First-principles data

| crystal | space group | system | functional | remark | result |
|---|---|---|---|---|---|
| Zr3Ag4Ge2 | P-62m | -3% biaxial strain in the (0001) plane, other dimensions held | DFT (PBE) | - | calculated energy band gap 0.00 eV |
| WCrP2Cl2 | P-6m2 | - | PET-OMat-S (machine-learned potential) | doubtful: it includes the strain energy of another functional's geometry | formation enthalpy 0.01 eV per atom |
| rhombohedral CdZnSn2O6 | R3, No. 146 | +1.5% isotropic strain within the (10-10) plane | PBE0@PBE | - | calculated energy band gap 3.73 eV |
| trigonal MgCdZn2Se4 | P3m1, No. 156 | - | SevenNet-l3i5 (machine-learned potential) | - | formation enthalpy -0.80 eV per atom |